Calculated properties

[optB88-vdW//rev-vdW-DF2] CH2CHCHC adsorbed on Al/Cu-terminated θ-CuAl2(101) (remark: the same calculation in rev-vdW-DF2 missed its lab check; the surface itself rearranges): formation energy with CH4(g) and H2(g) as reference states = 4.76 eV
[HISS] interstitial O near the interface of SiO2 on GaN(1-100), 0.6 Å into the amorphous SiO2 from interface 1, bonded to 2 Si at charge 0, Fermi level at the VBM of GaN, against O2 molecules (remark: one site in one model; the defect moves or rebonds away from this site; not checked against measurements): defect formation energy in charge state 0 = -1.71 eV
[HISS] near-interface H interstitial in the o-HfO2(100)/a-SiO2 stack, 4.0 Å into the orthorhombic HfO2 from interface 2, bonded to 1 O at charge +1, bonded to 3 Hf at charge -2, Fermi level at the VBM of orthorhombic HfO2, against H2 molecules (remark: one site in one model; not checked against measurements): defect formation energy in charge state +1 = -3.35 eV, defect formation energy in charge state -1 = 5.52 eV
[HSE06 (relaxed in HSE06)] self-trapped holes (a peroxide at charge +2) in amorphous InGaZnO4 (cooled at 3 K/ps), on atoms within a few Å of an O site at the top of the valence band, originally bonded to Ga at 1.86 Å, Zn at 2.01 Å, Ga at 2.08 Å, Zn at 2.16 Å, Fermi level at the conduction band minimum, against the perfect film (remark: a learned potential made the glass; not checked against measurements, and a related check on crystals missed; one site in one model): formation energy in charge state +2 = 3.11 eV
[rev-vdW-DF2] SiH2I adsorbed on Si-terminated tetragonal MoSi2(112) precovered with 3.6 (Cp) per nm², lateral cell area: 1.65 nm² (remark: this method missed its lab check on clean surfaces; the layer rearranges into a higher form than its reference, and a lower one may exist; the search may have missed a lower arrangement of the layer): formation energy taking SiH4(g), HI(g) and H2(g) as reference states = -0.70 eV
[r2SCAN+rVV10//rev-vdW-DF2] SiN(CH2CH(CH3)(O))(CH3)2 adsorbate on the Ni(111) slab (remark: the same calculation in rev-vdW-DF2 missed its lab check): formation energy relative to CH4(g), H2O(g), NH3(g), SiH4(g) and H2(g) = 2.82 eV
[RPBE//rev-vdW-DF2] Cp adsorbed on Ir(100) (remark: the same calculation in rev-vdW-DF2 missed its lab check): formation energy with CH4(g) and H2(g) as reference states = 4.80 eV
[r2SCAN+rVV10//rev-vdW-DF2] adsorbed SiH3SiHSiH3 on NiSi(111) (mixed Ni/Si termination, PF3 precoverage 2.6 nm⁻²), lateral cell area: 1.16 nm² (remark: the same calculation in rev-vdW-DF2 missed its lab check on clean surfaces): formation energy with SiH4(g) and H2(g) as reference states = -0.99 eV, ΔE_ads relative to the clean surface (positive = weaker adsorption) = 0.24 eV